Formula & Space group & Case & Theory & Remark & Result \\
\hline
bare wurtzite ZnO(10-10) & - & Cl atom (bonded to 2 Zn of the surface) of the adsorbed product of the step MoO2Cl2 → MoO2Cl* + Cl*, coverage 0.75 per nm² & HSE06 ΔSCF on r²SCAN+rVV10 geometries & its lab check passed, but had no case like this; the product may have lower forms & binding energy E_b of the chlorine 2p3/2 level with respect to the vacuum level of the surface without adsorbates (calibrated to one measured line) 203.79 eV \\
α-cristobalite SiO2(101) with 4.9 single silanols per nm² & - & surface O atom (bonded to Si, and to Mo of the adsorbate; 0.3 Å below the adsorbate-free surface's top heavy atom) beside the adsorbed product of the step O-MoCl4* + AlMe3 → O-MoMeCl3* + AlMe2Cl (earlier: MoCl5 binds at O-H and loses Cl as HCl), coverage 0.61 per nm² & PBEsol ΔSCF on r²SCAN+rVV10 geometries & its lab check passed, but had no case like this; the product may have lower forms & binding energy E_b of the oxygen 1s level with respect to the vacuum level of the surface without adsorbates (calibrated to one measured line) 538.39 eV; XPS chemical shift of O 1s from the substrate component 0.45 eV \\
process e⁻ + SnF4(NH3) → SnF4⁻ + NH3 (DEA, gas phase) & - & - & B2GP-PLYP-D3(BJ)//ωB97X-D3(BJ) & not checked against measurements & thermochemical threshold at 0 K -1.28 eV \\
indium gallium zinc oxide & #160 & B dopant on a Ga site, RTA, T = 300 K, defect concentration 1×10²⁰ cm⁻³, charge state 0, ordered model & HSE06 (partly with r²SCAN force constants) + T-matrix and Boltzmann transport & the same calculation in r2SCAN missed its lab check; the real, disordered material conducts heat much less well & cut-off frequency below which phonon modes account for 50% of the lattice heat conduction 1.5 THz; phonon MFP Λ at κ_cum/κ_L = 50% 250 nm \\